Computed values

V3Ge/Ga2AsSb(001) stack by r2SCAN with HSE06 band edges (remark: this method failed its lab check) -> Schottky barrier height for electrons 0.26 eV, Schottky barrier height for holes 0.16 eV